Calculated properties

Crystal	Space group	Functional	Result
MnRu5Ga4	P4/mmm, #123	r²SCAN	incompressibility 222 GPa
RbCeAuSe3	Cmcm, #63	r2SCAN+rVV10	DOS-weighted average of E − E_VBM over occupied Au 5d states -3.64 eV; Se 4p orbital occupancy per atom 4.6; DOS-weighted average of E − E_VBM over occupied Se 4p states -2.16 eV
Mo4GaGeC2	P-6m2, #187	r²SCAN	ρλ along the worst axis 22.5 ×10⁻¹⁶ Ω m²
ScTiB4	Immm	r²SCAN	plasma frequency ωp 5.01 eV; root mean square (RMS) electron velocity on the Fermi surface 6.40 ×10⁵ m/s; resistivity–mean free path product (ρλ) 12.8 ×10⁻¹⁶ Ω m²; minimum plasma frequency 4.84 eV; maximum plasma frequency 5.14 eV; ρλ product along the best axis 12.3 ×10⁻¹⁶ Ω m²
Ta3MnFe8	R3m, #160	r²SCAN	fractional change in magnetic moment per fractional change in volume 1.10; bulk modulus 188 GPa
TlAg2MnBr6	R3, #146	r2SCAN+U+rVV10	nearest-neighbour Mn–Br distance 2.70 Å; nearest-neighbour Ag–Br distance 2.75 Å; nearest-neighbour Tl–Br distance 3.15 Å
EuPd2Si2	I4/mmm, #139	r²SCAN	Si 3p orbital occupancy per atom 2.8; centroid of the occupied Si 3p PDOS (EF = 0) -3.37 eV
SrRhPtGe2	P4/nmm, #129	r²SCAN	unscreened Drude ħω_p 4.06 eV; smallest eigenvalue of the unscreened plasma frequency tensor 2.90 eV; lowest plasmon excitation energy 13.41 eV; localised surface plasmon Q factor (−ε1/ε2) for 633 nm light 0.54; solar absorptance αs (opaque) 39 %; luminous transmittance T_lum for a 10 nm thin film 32 %
Sn2Sb2Te4S	P-3m1, #164	r2SCAN+rVV10	energy offset between the first and second valence bands 0.61 eV
Sc2VMoO6	R3	HSE	theoretical E_gap 2.6 eV
SrCuF4	I41/a	r²SCAN	shear modulus μ 25.1 GPa; Young's modulus of elasticity 66.8 GPa; Poisson's ratio (μ) 0.33; mass per unit volume 4.40 g/cc; bulk modulus 57.7 GPa; universal elastic anisotropy index 1.6
Sc4RuGa3	Pmm2, #25	r²SCAN	unscreened Drude ħω_p 3.13 eV; smallest eigenvalue of the unscreened plasma frequency tensor 1.65 eV; lowest plasmon excitation energy 14.13 eV; localised surface plasmon Q factor (−ε1/ε2) for 633 nm light 0.16; solar absorptance αs (opaque) 43 %; luminous transmittance T_lum for a 10 nm thin film 30 %